Simulation summary

harmonic transition-state theory on r²SCAN+rVV10//rev-vdW-DF2 run on the reaction BH2N(CH3)2* → BHN(CH3)2* + H* on Mo(110) (remark: the same calculation in rev-vdW-DF2 missed its lab check on barriers) finished: log10 k_fwd (s⁻¹) at 200 °C = 9.4, log10 k_fwd (s⁻¹) at 300 °C = 10.2, log10 k_fwd (s⁻¹) at 400 °C = 10.8, log10 k_b (s⁻¹ per site, unit coverages) at 300 °C = 8.3, log10 of the reaction probability per incident gas molecule at 300 °C = 0.0
harmonic transition-state theory on rev-vdW-DF2 run on the reaction RuO2* → RuO* + O* on Ru(0001) precovered with 5.9 N per nm², 1.02 nm² cell (remark: this method missed its lab check on clean surfaces' barriers) finished: log10 k_fwd (s⁻¹) at 200 °C = 8.2, log10 k_fwd (s⁻¹) at 300 °C = 9.0, log10 k_fwd (s⁻¹) at 400 °C = 9.5, log10 k_b (s⁻¹ per site, unit coverages) at 300 °C = 5.5